Relaxed structures from a DFT study of an ordered monolayer of the phosphonic acid C12H11O3P (R-PO(OH)2 → RPO3H* + H*, R = biphenyl-4-yl, H* on a surface anion) on bare AlN(10-10)

They can include metastable forms, forms that only their symmetry keeps from distorting, and reference structures, such as a clean host or a free molecule. Many lattices were held, and may come from another functional. Learned potentials proposed many of the starting structures, and made any amorphous part.

A slab (24 Al, 24 C, 22 H, 24 N, 6 O and 2 P atoms), relaxed in rev-vdW-DF2 with the first 24 atoms held:
102
Lattice="8.2133 4.3864 0 -2.3426 4.3864 0 0 0 42" pbc="T T F"
N 0.482 2.393 1
N 3.22 3.856 1
N 5.958 5.318 1
Al 1.306 0.851 1.201
Al 4.044 2.313 1.201
Al 6.782 3.775 1.201
Al -1.162 2.178 1.763
Al 1.576 3.64 1.763
N -2.057 3.853 1.84
Al 4.313 5.102 1.763
N 0.681 5.315 1.84
N 3.419 6.777 1.84
N -0.898 1.683 3.64
N 1.839 3.146 3.64
N 4.577 4.608 3.64
Al -0.01 0.019 3.68
Al 2.728 1.481 3.68
Al 5.466 2.944 3.68
Al 0.197 2.927 4.512
Al 2.935 4.389 4.512
N -0.699 4.605 4.535
Al 5.672 5.851 4.512
N 2.039 6.067 4.535
N 4.776 7.529 4.535
Al 1.369 0.744 6.347
N 0.466 2.414 6.328
Al 6.837 3.668 6.344
N 3.203 3.879 6.337
N 5.951 5.346 6.325
Al 4.102 2.202 6.354
Al -1.172 2.201 7.235
Al 1.552 3.665 7.23
N -2.069 3.878 7.249
Al 4.298 5.142 7.209
N 3.409 6.813 7.243
N 0.664 5.338 7.252
Al -0.006 0.025 9.035
N -0.897 1.68 9.048
N 1.749 3.059 9.024
N 4.672 4.642 8.995
Al 0.473 5.855 9.089
Al 3.083 7.275 9.076
H 2.224 3.824 9.539
H 3.76 4.689 9.491
N -0.694 4.572 9.912
N 2.048 6.089 9.936
N 4.796 7.516 9.905
Al 0.151 2.901 9.999
Al 5.703 5.872 9.952
H -0.825 4.9 10.883
H 4.609 7.829 10.872
O 5.985 5.342 11.631
O 0.272 2.333 11.719
Al 2.03 6.033 11.767
O 1.884 4.17 11.929
O 2.611 1.733 12.383
O 4.537 3.426 12.353
P 1.528 2.816 12.517
O 3.704 5.852 12.528
P 4.876 4.874 12.624
H 7.369 4.008 13.976
H -0.697 3.943 14.216
C 1.27 3.036 14.282
C 5.478 5.012 14.308
H 3.238 2.244 14.699
C 6.702 4.464 14.715
C 0.17 3.704 14.838
H 3.67 5.996 14.959
C 2.373 2.768 15.109
C 4.626 5.57 15.27
C 7.057 4.467 16.064
C 0.206 4.131 16.165
C 2.395 3.184 16.435
H 5.652 8.391 16.377
H -0.637 4.711 16.54
C 4.993 5.586 16.612
H 3.278 2.945 17.031
C 1.328 3.913 16.991
C 6.208 5.029 17.03
H 4.32 6.024 17.352
H -1.097 2.761 18.431
C 1.411 4.47 18.366
C 6.567 5.062 18.476
H -0.657 5.159 18.481
H 3.508 3.966 18.658
H 3.716 7.377 18.863
C 0.308 5.088 18.99
C 2.619 4.425 19.093
C 7.01 6.259 19.058
C 6.423 3.929 19.29
C 0.409 5.627 20.273
C -0.905 1.937 20.42
C 2.722 4.963 20.374
H 1.876 1.717 20.719
C 6.72 3.992 20.653
H -0.565 2.884 20.85
H 3.68 4.903 20.898
C 1.616 5.569 20.973
C 7.165 5.188 21.221
H 4.264 7.484 21.27
H 1.693 6 21.975
H 7.399 5.235 22.288

A slab (24 Al, 24 C, 22 H, 24 N, 6 O and 2 P atoms), relaxed in rev-vdW-DF2 with the first 24 atoms held:
102
Lattice="8.2133 4.3864 0 -2.3426 4.3864 0 0 0 42" pbc="T T F"
N 0.482 2.393 1
N 3.22 3.856 1
N 5.958 5.318 1
Al 1.306 0.851 1.201
Al 4.044 2.313 1.201
Al 6.782 3.775 1.201
Al -1.162 2.178 1.763
Al 1.576 3.64 1.763
N -2.057 3.853 1.84
Al 4.313 5.102 1.763
N 0.681 5.315 1.84
N 3.419 6.777 1.84
N -0.898 1.683 3.64
N 1.839 3.146 3.64
N 4.577 4.608 3.64
Al -0.01 0.019 3.68
Al 2.728 1.481 3.68
Al 5.466 2.944 3.68
Al 0.197 2.927 4.512
Al 2.935 4.389 4.512
N -0.699 4.605 4.535
Al 5.672 5.851 4.512
N 2.039 6.067 4.535
N 4.776 7.529 4.535
Al 1.369 0.756 6.344
Al 4.094 2.199 6.348
N 0.463 2.425 6.319
Al 6.84 3.662 6.346
N 3.21 3.879 6.33
N 5.949 5.34 6.333
Al -1.166 2.206 7.231
Al 4.303 5.114 7.218
N 0.662 5.351 7.248
Al 1.562 3.67 7.272
N -2.072 3.882 7.251
N 3.411 6.788 7.261
Al -0.015 0.041 9.031
Al 2.686 1.564 9.038
N 1.794 3.152 9.019
N 4.684 4.602 9.032
N 7.303 6.077 9.05
Al 3.12 7.256 9.069
H 3.776 4.395 9.481
H 2.231 5.039 9.769
Al 0.217 2.967 9.896
N -0.711 4.609 9.899
N 4.793 7.512 9.917
Al 5.722 5.876 9.98
N 1.996 6.04 9.964
H -0.855 4.9 10.879
H 4.608 7.808 10.889
O 0.266 2.49 11.641
O 5.993 5.487 11.73
Al 1.924 6.151 11.857
O 4.412 3.608 11.951
O 1.765 4.373 12.36
O 3.668 6.036 12.448
O 2.557 1.933 12.475
P 4.77 4.966 12.539
P 1.393 2.924 12.607
H -1.049 3.766 14.051
H 7.046 3.83 14.157
C 0.854 2.769 14.314
C 5.075 4.722 14.292
C -0.356 3.312 14.766
C 6.197 4.058 14.808
H 3.115 5.496 14.773
H 2.685 1.783 14.899
C 1.74 2.209 15.244
C 3.995 4.976 15.153
C -0.662 3.302 16.127
C 6.204 3.621 16.132
H -1.588 3.761 16.476
C 4.018 4.552 16.476
H 4.718 7.427 16.475
C 1.422 2.185 16.598
C 5.107 3.827 16.993
C 0.22 2.737 17.061
H 3.154 4.783 17.102
H 2.121 1.743 17.312
C 5.071 3.265 18.368
H 4.808 6.995 18.423
C -0.091 2.696 18.517
H 7.567 4.997 18.475
H 2.973 3.731 18.717
H 0.423 4.766 18.897
C 3.859 7.054 18.961
C -0.515 1.494 19.104
C 3.883 3.291 19.128
C 0.079 3.824 19.333
C 3.804 6.518 20.247
C 3.828 2.76 20.415
C 7.449 5.805 20.476
C -0.169 3.749 20.705
H 4.7 6.058 20.67
H 7.125 4.856 20.91
H 2.884 2.805 20.967
C 2.618 6.562 20.984
C -0.59 2.548 21.28
H -0.033 4.639 21.325
H 2.578 6.136 21.99
H -0.785 2.493 22.354

A slab (24 Al, 24 C, 22 H, 24 N, 6 O and 2 P atoms), relaxed in rev-vdW-DF2 with the first 24 atoms held:
102
Lattice="-7.8182 1.4622 0 -0.3952 -5.8486 0 0 0 42" pbc="T T F"
N -2.651 -4.917 1
N -7.731 -1.993 1
N -4.993 -0.531 1
Al -6.907 -3.536 1.201
Al -4.17 -2.074 1.201
Al -1.432 -0.612 1.201
Al -1.557 -3.671 1.763
N -5.19 -3.458 1.84
N -2.452 -1.996 1.84
Al -6.638 -0.746 1.763
Al -3.9 0.716 1.763
N -7.532 0.928 1.84
N -1.293 -4.165 3.64
N -6.374 -1.241 3.64
N -3.636 0.221 3.64
Al -0.405 -5.829 3.68
Al -5.485 -2.905 3.68
Al -2.747 -1.443 3.68
Al -2.936 -4.384 4.512
N -6.57 -4.168 4.535
Al -0.198 -2.921 4.512
N -3.832 -2.706 4.535
N -1.094 -1.244 4.535
Al -5.279 0.003 4.512
N -2.663 -4.892 6.34
Al -6.854 -3.642 6.343
Al -4.111 -2.183 6.339
N -7.751 -1.967 6.331
Al -1.374 -0.72 6.346
N -5.004 -0.506 6.328
Al -4.308 -5.113 7.244
N -5.202 -3.437 7.231
N -2.468 -1.971 7.244
Al -6.654 -0.716 7.224
Al -1.568 -3.651 7.255
N -7.551 0.963 7.255
Al -5.486 -2.897 9.018
Al -2.752 -1.433 9.038
N -6.372 -1.239 9.006
Al -0.411 -5.827 9.067
N -1.294 -4.165 9.08
N -3.639 0.227 9.065
N -6.553 -4.179 9.873
N -3.83 -2.704 9.871
Al -7.992 -1.451 9.943
N -1.089 -1.277 9.875
Al -5.294 -0.001 9.942
Al -2.953 -4.364 9.97
H -6.568 -3.901 10.878
H -4.01 -2.488 10.874
H -1.315 -1.144 10.89
O -5.35 -0.476 11.638
O -2.82 -4.647 11.688
O -7.576 -1.728 11.653
O -5.479 -2.952 12.31
H -0.394 -4.618 12.381
P -6.141 -1.608 12.37
O -2.275 -1.225 12.534
O -0.688 -5.538 12.641
P -1.894 0.2 12.762
H -3.4 -3.055 13.587
H -5.431 0.857 13.848
C -6.466 -1.04 14.03
C -2.751 -4.975 14.356
C -3.261 -3.675 14.473
H -7.57 -2.841 14.543
C -5.999 0.192 14.504
C -7.213 -1.866 14.885
H -1.759 -0.907 15.443
C -2.164 0.107 15.517
C -3.601 -3.169 15.726
H -4.012 -2.157 15.764
C -6.291 0.588 15.809
H -6.309 -4.293 16.141
C -7.516 -1.453 16.177
C -7.072 -0.209 16.67
C -2.886 -5.219 16.766
H -0.296 -3.584 16.798
C -3.426 -3.921 16.903
H -4.591 -1.486 17.487
H -2.323 0 17.641
H -6.587 -3.814 18.018
C -7.441 0.251 18.033
C -3.801 -3.373 18.235
H -0.987 -2.854 18.45
C -4.392 -2.099 18.368
C -7.308 -4.41 18.579
C -0.533 -1.937 18.826
H -3.128 -5.099 19.377
C -3.587 -4.11 19.417
C -4.75 -1.589 19.616
H -5.211 -0.599 19.679
C -7.673 -3.97 19.85
C -0.893 -1.504 20.101
H -7.246 -3.042 20.235
C -0.36 -0.322 20.622
C -3.95 -3.604 20.664
H -1.611 -2.091 20.679
C -4.531 -2.338 20.774
H -3.776 -4.21 21.558
H -0.65 0.026 21.616
H -4.817 -1.94 21.751

A slab (16 Al, 12 C, 11 H, 16 N, 3 O and 1 P atoms), relaxed in rev-vdW-DF2 with the first 16 atoms held:
59
Lattice="-5.0804 2.9243 0 -0.3952 -5.8486 0 0 0 42" pbc="T T F"
N -4.994 -0.531 1
N -2.256 0.931 1
Al -4.17 -2.074 1.201
Al -1.432 -0.612 1.201
Al -1.557 -3.671 1.763
N -2.452 -1.996 1.84
Al -3.9 0.716 1.763
N -4.794 2.39 1.84
N -1.293 -4.165 3.64
N -3.636 0.221 3.64
Al -0.405 -5.829 3.68
Al -2.747 -1.443 3.68
Al -2.936 -4.384 4.512
Al -0.198 -2.921 4.512
N -3.832 -2.706 4.535
N -1.094 -1.244 4.535
Al -4.112 -2.18 6.345
Al -1.375 -0.719 6.343
N -5.01 -0.507 6.331
N -2.267 0.959 6.33
N -2.461 -1.977 7.243
Al -3.917 0.747 7.222
Al -1.566 -3.655 7.252
N -4.815 2.428 7.259
Al -2.75 -1.433 9.028
N -3.638 0.227 8.998
Al -0.411 -5.822 9.068
N -1.297 -4.162 9.084
N -3.819 -2.714 9.897
N -1.091 -1.263 9.907
Al -5.256 0.009 9.954
Al -2.563 1.456 9.951
H -3.886 -2.417 10.891
H -1.308 -1.055 10.905
O -4.79 -0.347 11.604
O -2.564 0.924 11.618
P -3.436 -0.137 12.405
O -2.699 -1.433 12.542
H -2.92 -3.512 13.66
C -3.959 0.721 13.889
C -3.75 -3.914 14.245
H -0.474 -3.605 14.347
C -5.066 0.259 14.621
C -4.266 -3.162 15.296
H -3.817 -2.191 15.52
C -0.494 -1.908 15.672
C -4.999 2.256 16.013
H -1.349 -2.285 16.239
H -2.556 -0.285 16.561
C -0.504 0.182 17.073
C -1.897 0.263 17.24
H -4.073 -2.027 17.812
C -5.16 -1.969 17.915
C -2.453 1.086 18.219
H -3.539 1.153 18.314
C -0.635 -4.071 18.895
C -2.023 -4.001 19.051
H -5.061 -0.558 19.542
H -2.46 -3.349 19.812

A slab (16 Al, 12 C, 11 H, 16 N, 3 O and 1 P atoms), relaxed in rev-vdW-DF2 with the first 16 atoms held:
59
Lattice="5.4756 2.9243 0 -2.3426 4.3864 0 0 0 42" pbc="T T F"
N 0.482 2.393 1
N 3.22 3.856 1
Al 1.306 0.851 1.201
Al 4.044 2.313 1.201
Al -1.162 2.178 1.763
Al 1.576 3.64 1.763
N -2.057 3.853 1.84
N 0.681 5.315 1.84
N -0.898 1.683 3.64
N 1.839 3.146 3.64
Al -0.01 0.019 3.68
Al 2.728 1.481 3.68
Al 0.197 2.927 4.512
Al 2.935 4.389 4.512
N -0.699 4.605 4.535
N 2.039 6.067 4.535
Al 1.369 0.746 6.343
Al 4.095 2.202 6.344
N 0.477 2.424 6.332
N 3.197 3.876 6.332
Al -1.174 2.2 7.217
N -2.069 3.876 7.225
Al 1.562 3.664 7.261
N 0.664 5.346 7.27
Al -0.012 0.022 9.013
N -0.897 1.681 9
Al 2.722 1.492 9.077
N 1.833 3.154 9.092
N -0.699 4.587 9.892
N 2.052 6.057 9.89
Al 0.17 2.915 9.955
Al 2.958 4.405 9.953
H -0.955 4.766 10.888
H 2.05 6.367 10.888
O 0.174 2.404 11.639
O 3.381 4.119 11.632
O 3.131 7.281 12.338
P -0.695 1.302 12.366
H 0.321 3.611 13.856
C 4.409 4.883 13.988
H 2.908 3.372 14.392
C -0.44 3.116 14.465
C 3.397 4.283 14.751
C -0.838 3.678 15.675
H -0.385 4.617 16.004
C 2.993 4.857 15.952
C 3.597 6.035 16.43
H 2.205 4.379 16.538
H 3.378 1.885 17.289
C 3.122 6.689 17.668
C 4.094 2.342 17.977
H -0.383 4.352 18.344
C -1.457 4.399 18.546
C 3.632 3.01 19.11
H 2.558 3.055 19.311
C 0.425 0.675 19.683
C 4.533 3.646 19.967
H 1.141 1.154 20.356
H 4.17 4.183 20.846

A slab (16 Al, 12 C, 11 H, 16 N, 3 O and 1 P atoms), relaxed in rev-vdW-DF2 with the first 16 atoms held:
59
Lattice="-5.0804 2.9243 0 -0.3952 -5.8486 0 0 0 42" pbc="T T F"
N -4.994 -0.531 1
N -2.256 0.931 1
Al -4.17 -2.074 1.201
Al -1.432 -0.612 1.201
Al -1.557 -3.671 1.763
N -2.452 -1.996 1.84
Al -3.9 0.716 1.763
N -4.794 2.39 1.84
N -1.293 -4.165 3.64
N -3.636 0.221 3.64
Al -0.405 -5.829 3.68
Al -2.747 -1.443 3.68
Al -2.936 -4.384 4.512
Al -0.198 -2.921 4.512
N -3.832 -2.706 4.535
N -1.094 -1.244 4.535
Al -4.109 -2.18 6.345
Al -1.378 -0.72 6.344
N -5.011 -0.508 6.329
N -2.266 0.959 6.329
Al -3.916 0.744 7.217
N -4.814 2.425 7.245
Al -1.566 -3.653 7.252
N -2.462 -1.975 7.257
Al -0.406 -5.835 9.048
N -3.641 0.232 8.992
N -1.292 -4.17 9.079
Al -2.754 -1.424 9.051
N -3.823 -2.716 9.899
N -1.087 -1.265 9.912
Al -2.556 1.452 9.946
Al -5.254 -0.003 9.954
H -4.015 -2.461 10.888
H -1.179 -0.963 10.903
O -4.747 -0.396 11.597
O -2.537 0.87 11.603
P -3.873 0.635 12.446
O -4.618 1.911 12.67
H -4.765 -1.882 13.649
C -3.304 -0.289 13.866
C -3.917 -1.498 14.218
H -2.08 -4.759 14.306
C -2.178 0.153 14.58
C -3.39 -2.266 15.252
H -3.848 -3.234 15.472
C -1.666 -0.616 15.619
C -2.249 -1.852 15.959
H -0.798 -0.251 16.176
H -4.692 0.707 16.525
C -1.664 -2.711 17.012
C -0.271 -2.781 17.191
H -3.569 -3.452 17.73
C -2.483 -3.501 17.84
C -4.796 -0.687 18.164
H -3.71 -0.744 18.267
C -1.927 -4.331 18.813
C -0.541 -4.391 18.979
H -2.187 0.915 19.448
H -5.185 -2.123 19.736

A slab (40 Al, 24 C, 22 H, 40 N, 6 O and 2 P atoms), relaxed in rev-vdW-DF2 with the first 40 atoms held:
134
Lattice="-13.2937 -1.4621 0 -0.3952 -5.8486 0 0 0 42" pbc="T T F"
N -5.389 -6.379 1
N -13.207 -4.917 1
N -2.651 -4.917 1
N -10.469 -3.455 1
N -7.731 -1.993 1
Al -12.383 -6.46 1.201
Al -9.645 -4.998 1.201
Al -6.907 -3.536 1.201
Al -4.17 -2.074 1.201
Al -1.432 -0.612 1.201
N -10.665 -6.383 1.84
Al -4.295 -5.133 1.763
N -7.927 -4.92 1.84
Al -12.113 -3.671 1.763
Al -1.557 -3.671 1.763
N -5.19 -3.458 1.84
Al -9.376 -2.209 1.763
N -13.008 -1.996 1.84
N -2.452 -1.996 1.84
Al -6.638 -0.747 1.763
N -4.031 -5.627 3.64
N -11.849 -4.165 3.64
N -1.293 -4.165 3.64
N -9.112 -2.703 3.64
N -6.374 -1.241 3.64
Al -10.961 -5.829 3.68
Al -0.405 -5.829 3.68
Al -8.223 -4.367 3.68
Al -5.485 -2.905 3.68
Al -2.747 -1.443 3.68
N -12.045 -7.092 4.535
Al -5.674 -5.846 4.512
N -9.308 -5.63 4.535
Al -2.936 -4.384 4.512
N -6.57 -4.168 4.535
Al -10.754 -2.921 4.512
Al -0.198 -2.921 4.512
N -3.832 -2.706 4.535
Al -8.017 -1.459 4.512
N -1.094 -1.244 4.535
Al -12.326 -6.572 6.342
Al -9.592 -5.105 6.343
N -13.215 -4.892 6.327
N -2.663 -4.897 6.327
N -10.49 -3.432 6.327
Al -4.114 -2.173 6.344
N -7.741 -1.978 6.328
Al -1.366 -0.721 6.344
N -5.407 -6.346 6.352
Al -6.845 -3.656 6.358
Al -7.068 -6.58 7.244
N -10.688 -6.354 7.245
Al -4.302 -5.093 7.232
N -7.954 -4.907 7.236
Al -1.567 -3.644 7.212
Al -9.389 -2.187 7.224
N -2.465 -1.964 7.243
Al -12.118 -3.658 7.251
N -5.186 -3.415 7.255
N -13.015 -1.978 7.255
Al -10.95 -5.839 9.049
Al -0.401 -5.818 9.044
N -1.292 -4.161 8.989
N -9.12 -2.696 8.997
Al -2.743 -1.462 9.042
N -4.017 -5.642 9.077
Al -8.202 -4.347 9.061
N -11.849 -4.174 9.078
Al -5.511 -2.928 9.096
N -6.389 -1.26 9.094
Al -5.755 -5.719 9.723
N -12.033 -7.12 9.926
N -9.29 -5.655 9.884
Al -2.902 -4.392 9.944
N -6.577 -4.168 9.868
Al -0.209 -2.934 9.938
N -3.815 -2.729 9.917
N -1.082 -1.254 9.895
Al -10.717 -2.941 9.962
Al -8.051 -1.504 9.998
H -12.193 -6.809 10.903
H -9.441 -5.335 10.858
H -3.842 -2.481 10.927
H -1.273 -1.005 10.886
O -13.511 -4.982 11.598
O -2.435 -4.783 11.601
O -10.213 -3.418 11.568
O -8.147 -1.933 11.69
P -1.558 -3.736 12.434
P -9.224 -2.677 12.59
O -2.314 -2.451 12.6
H -6.351 -3.394 12.684
C -6.91 -4.121 13.275
C -8.305 -3.998 13.386
O -9.986 -1.799 13.512
H -2.18 -0.268 13.794
C -6.236 -5.151 13.928
H -5.145 -5.196 13.865
C -0.997 -4.63 13.871
H -4.208 -1.493 13.974
C -9.003 -4.923 14.175
H -12.568 -4.805 14.177
C -1.664 -5.788 14.294
H -10.091 -4.865 14.257
C -13.093 -5.71 14.498
C -6.933 -6.086 14.721
C -8.325 -5.942 14.833
C -4.642 -1.881 14.899
H -3.08 -3.346 15.107
C -0.714 -0.734 15.293
H -8.905 -6.672 15.396
C -5.841 -1.35 15.406
C -12.543 -6.514 15.489
C -4.002 -2.946 15.533
H -1.214 -1.667 15.566
H -10.152 -2.46 15.933
C -12.773 -1.865 15.875
H -11.599 -6.223 15.954
C -6.375 -1.928 16.574
C -4.551 -3.517 16.682
C -10.712 -3.005 16.699
C -12.102 -2.809 16.795
H -7.293 -1.523 17.007
H -4.059 -4.366 17.164
C -5.742 -3.001 17.199
H -8.994 -4.106 17.392
C -10.07 -3.946 17.505
C -12.828 -3.581 17.719
H -0.616 -1.978 17.806
H -6.181 -3.435 18.102
C -10.803 -4.706 18.421
C -12.184 -4.519 18.524
H -10.303 -5.453 19.042
H -12.766 -5.118 19.229

A slab (40 Al, 24 C, 22 H, 40 N, 6 O and 2 P atoms), relaxed in rev-vdW-DF2 with the first 40 atoms held:
134
Lattice="-1.9475 10.235 0 -7.8182 1.4622 0 0 0 42" pbc="T T F"
N -2.256 0.931 1
N -7.336 3.856 1
N -4.598 5.318 1
N -1.861 6.78 1
N -6.941 9.704 1
Al -6.512 2.313 1.201
Al -3.774 3.775 1.201
Al -1.037 5.237 1.201
Al -6.117 8.161 1.201
Al -3.379 9.623 1.201
Al -1.162 2.178 1.763
N -4.794 2.39 1.84
N -2.057 3.852 1.84
Al -6.243 5.102 1.763
Al -3.505 6.564 1.763
N -7.137 6.777 1.84
N -4.399 8.239 1.84
Al -8.585 9.489 1.763
Al -5.847 10.951 1.763
N -9.48 11.163 1.84
N -0.898 1.683 3.64
N -5.979 4.608 3.64
N -3.241 6.07 3.64
N -8.321 8.994 3.64
N -5.583 10.456 3.64
Al -0.01 0.019 3.68
Al -5.09 2.944 3.68
Al -2.352 4.406 3.68
Al -7.433 7.33 3.68
Al -4.695 8.792 3.68
Al -2.541 1.465 4.512
N -6.175 1.681 4.535
N -3.437 3.143 4.535
Al -7.621 4.389 4.512
Al -4.884 5.851 4.512
N -8.517 6.067 4.535
Al -2.146 7.314 4.512
N -5.78 7.529 4.535
N -3.042 8.991 4.535
Al -7.226 10.238 4.512
N -2.261 0.961 6.324
Al -6.445 2.209 6.349
Al -3.726 3.67 6.349
N -7.336 3.882 6.333
Al -0.985 5.122 6.34
N -4.625 5.34 6.333
N -1.885 6.794 6.322
Al -3.317 9.518 6.337
N -6.951 9.732 6.349
Al -6.058 8.043 6.356
Al -3.892 0.753 7.228
Al -1.164 2.206 7.223
N -2.077 3.871 7.237
Al -3.536 6.594 7.23
N -7.172 6.796 7.238
N -4.403 8.284 7.226
Al -8.614 9.49 7.213
N -9.479 11.179 7.235
N -4.811 2.421 7.288
Al -6.255 5.13 7.272
Al -7.815 1.465 9.024
N -0.863 1.669 9.003
Al -2.378 4.422 9.023
N -3.277 6.072 9.014
N -8.366 8.965 9.048
Al -5.081 2.967 9.111
N -5.979 4.619 9.112
Al -7.403 7.319 9.068
Al -4.71 8.752 9.058
N -5.531 10.474 9.056
Al -7.203 10.192 9.73
N -6.125 1.592 9.937
N -3.403 3.111 9.912
Al -7.645 4.397 9.948
N -8.532 6.051 9.878
Al -2.198 7.286 9.949
N -5.819 7.592 9.874
N -3.025 8.973 9.874
Al -2.476 1.478 9.958
Al -4.939 5.988 9.996
H -6.418 1.759 10.929
H -3.401 3.444 10.903
H -0.928 4.786 10.877
H -3.103 9.26 10.869
O -2.041 1.124 11.635
O -7.622 3.848 11.617
O -4.441 5.588 11.645
O -2.179 6.78 11.636
P -0.641 1.282 12.364
O -2.363 4.335 12.361
P -3.044 5.673 12.37
O -9.661 11.67 12.366
H -2.712 8.347 13.568
C -0.982 1.96 13.982
H -6.978 4.592 14.021
C -3.383 6.327 14.001
H -2.883 0.952 14.218
C -3.158 7.676 14.307
C -7.89 4.318 14.559
C -2.154 1.628 14.672
H -4.087 4.42 14.749
C -3.942 5.481 14.971
C -3.507 8.17 15.562
C -8.164 4.89 15.796
H -3.353 9.231 15.772
C -2.417 2.196 15.916
H -7.446 5.593 16.226
C -4.286 5.982 16.223
H -3.354 1.957 16.426
C -1.527 3.119 16.493
C -4.083 7.34 16.539
H -4.682 5.303 16.983
H -8.807 7.147 17.201
C -1.852 3.784 17.774
C -4.45 7.879 17.866
H -2.844 9.332 17.922
C -1.499 5.128 17.991
H -6.151 6.566 18.147
C -3.712 8.926 18.448
H -2.817 2.055 18.65
C -5.544 7.364 18.583
C -2.555 3.107 18.786
C -1.846 5.776 19.176
H -1.586 6.828 19.313
C -4.053 9.435 19.701
C -5.889 7.874 19.833
C -2.903 3.757 19.97
H -3.458 10.241 20.136
C -2.553 5.094 20.17
H -6.754 7.464 20.36
C -5.144 8.911 20.4
H -3.449 3.212 20.744
H -2.839 5.609 21.09
H -5.412 9.309 21.38

A slab (40 Al, 24 C, 22 H, 40 N, 6 O and 2 P atoms), relaxed in rev-vdW-DF2 with the first 40 atoms held:
134
Lattice="-13.2937 -1.4621 0 -0.3952 -5.8486 0 0 0 42" pbc="T T F"
N -5.389 -6.379 1
N -13.207 -4.917 1
N -2.651 -4.917 1
N -10.469 -3.455 1
N -7.731 -1.993 1
Al -12.383 -6.46 1.201
Al -9.645 -4.998 1.201
Al -6.907 -3.536 1.201
Al -4.17 -2.074 1.201
Al -1.432 -0.612 1.201
N -10.665 -6.383 1.84
Al -4.295 -5.133 1.763
N -7.927 -4.92 1.84
Al -12.113 -3.671 1.763
Al -1.557 -3.671 1.763
N -5.19 -3.458 1.84
Al -9.376 -2.209 1.763
N -13.008 -1.996 1.84
N -2.452 -1.996 1.84
Al -6.638 -0.747 1.763
N -4.031 -5.627 3.64
N -11.849 -4.165 3.64
N -1.293 -4.165 3.64
N -9.112 -2.703 3.64
N -6.374 -1.241 3.64
Al -10.961 -5.829 3.68
Al -0.405 -5.829 3.68
Al -8.223 -4.367 3.68
Al -5.485 -2.905 3.68
Al -2.747 -1.443 3.68
N -12.045 -7.092 4.535
Al -5.674 -5.846 4.512
N -9.308 -5.63 4.535
Al -2.936 -4.384 4.512
N -6.57 -4.168 4.535
Al -10.754 -2.921 4.512
Al -0.198 -2.921 4.512
N -3.832 -2.706 4.535
Al -8.017 -1.459 4.512
N -1.094 -1.244 4.535
Al -12.326 -6.573 6.345
N -5.405 -6.347 6.345
Al -9.594 -5.102 6.343
N -13.213 -4.891 6.33
N -2.659 -4.897 6.326
N -10.495 -3.431 6.331
Al -4.112 -2.174 6.343
N -7.744 -1.977 6.325
Al -1.364 -0.722 6.345
Al -6.847 -3.654 6.356
Al -7.067 -6.576 7.231
Al -4.3 -5.093 7.222
N -7.956 -4.905 7.235
Al -1.564 -3.645 7.216
N -5.186 -3.416 7.249
Al -9.393 -2.185 7.222
N -2.463 -1.966 7.244
N -10.69 -6.349 7.251
Al -12.12 -3.659 7.265
N -13.016 -1.979 7.261
N -1.293 -4.161 8.995
N -9.121 -2.694 8.993
Al -2.74 -1.461 9.041
Al -10.953 -5.833 9.056
Al -0.405 -5.821 9.052
N -4.015 -5.644 9.059
Al -8.2 -4.344 9.062
N -11.855 -4.171 9.105
Al -5.51 -2.93 9.088
N -6.382 -1.26 9.069
Al -5.75 -5.724 9.704
N -12.037 -7.115 9.929
N -9.291 -5.65 9.889
Al -2.913 -4.39 9.928
N -6.57 -4.175 9.861
N -3.819 -2.723 9.914
N -1.085 -1.258 9.911
Al -10.712 -2.93 9.974
Al -0.22 -2.943 9.975
Al -8.037 -1.495 9.966
H -12.19 -6.815 10.91
H -9.428 -5.347 10.872
H -3.855 -2.489 10.927
H -1.286 -0.981 10.892
O -2.49 -4.81 11.58
O -0.278 -3.548 11.633
O -10.184 -3.332 11.594
O -8.031 -1.96 11.643
P -1.615 -3.802 12.468
H -6.428 -3.478 12.63
P -9.183 -2.536 12.567
O -2.382 -2.54 12.718
C -7.01 -4.099 13.313
O -9.898 -1.491 13.338
C -8.371 -3.825 13.508
H -12.27 -5.949 13.587
H -5.331 -5.315 13.833
C -1.11 -4.813 13.851
C -6.402 -5.155 13.98
C -13.049 -6.469 14.147
H -4.4 -1.41 14.13
H -3.138 -5.415 14.343
C -9.097 -4.613 14.412
C -2.077 -5.532 14.575
H -10.162 -4.423 14.578
C -7.127 -5.985 14.857
C -4.87 -1.818 15.028
C -8.483 -5.676 15.068
C -12.277 -1.542 15.12
H -3.308 -3.267 15.231
H -11.211 -1.721 15.256
C -6.082 -1.294 15.516
C -4.247 -2.898 15.647
C -1.299 -0.582 15.563
H -9.096 -6.307 15.712
C -13.231 -2.281 15.837
H -2.074 -1.123 16.111
H -1.279 -3.078 16.595
C -6.651 -1.92 16.642
C -4.828 -3.511 16.758
C -12.805 -3.305 16.818
C -0.322 -2.955 17.108
H -7.584 -1.538 17.062
H -4.348 -4.372 17.23
C -6.04 -3.017 17.247
H -10.915 -2.347 17.275
C -11.556 -3.212 17.463
C -13.197 -5.397 18.006
H -6.513 -3.488 18.112
H -0.543 -4.799 18.2
C -11.133 -4.197 18.353
C -11.952 -5.295 18.63
H -10.158 -4.103 18.839
H -11.622 -6.069 19.327
